According to TM, Ag substituting for Ir in NbIr in P4/mmm (1 in 16) has a DOS near EF (about ±0.4 eV) of 0.774 states/eV per atom.
According to DFT-LDA, CsRbMgCrH6 in P3m1 has a maximum local spin moment of 1.764 Bohr magnetons.
According to r²SCAN+rVV10, a neutral iron-site vacancy (V_Fe) (site 2 of 3) in Fe3Co in I4/mmm (32-atom host supercell, Fe-rich regime) has a formation energy of 2.62 eV.
According to HSE06 hybrid DFT, scheelite-type ScVO4(101) surface in I4_1/a (13.2 Å thick film) has a surface energy per unit area of 0.75 J m-2.
At the r2SCAN meta-GGA level, the (100) surface of Sc2Zn in I4/mmm (8.1 Å film) shows an avg. NN distance rNN of 2.854 Å, a film thickness (nucleus to nucleus) of 6.628 Å and a smallest interatomic separation of 2.798 Å.
According to AM05, a bromine atom occupying a tellurium lattice site (Br_Te) (12-fold site) in Pd20Te7 in R-3 (1 in every 14 substituted) (remark: doubtful: it includes the strain energy of another functional's geometry) has a substitutional energy of 1.82 eV.
At the HSE06 hybrid DFT level, Al2Se2Te in Immm (remark: doubtful) shows a calculated band-gap energy of 0.58 eV.
According to DFT (PBEsol), a selenium atom occupying a phosphorus lattice site (Se_P) (next to 4 In) in InGaPAs in P-4m2 (1 in every 8 substituted) has a substitutional energy of 0.13 eV.
According to DFT (PBEsol), Y3Co(001) surface in Pnma (9.3 Å thick film) has a surface energy per unit area of 1.23 J m-2.
At the HSE06 hybrid DFT level, a neutral manganese-site vacancy (V_Mn) (site 3 of 4) in Nb3WMn8 in P3m1 (36-atom cell, μi = μi(pure element)) (remark: doubtful: it includes the strain energy of another functional's geometry) shows a formation energy of -0.07 eV.
At the HSE06 hybrid DFT level, BaSb2P in C2/m shows a density ρ of 5.303 g/cm3, an avg. NN distance rNN of 2.675 Å, a cell parameter a of 12.35 Å, a unit-cell edge length b of 8.585 Å, a cell parameter along the c axis of 5.317 Å and a lattice angle β of the conventional cell of 113.8 deg.
At the TASK level, P substituting for O (site 2 of 4) in SrBi2O4 in C2/m (1 in 16) shows a net magnetic moment of the simulation cell (spin only) of 0.999 Bohr magnetons and a maximum local spin moment of 0.390 Bohr magnetons.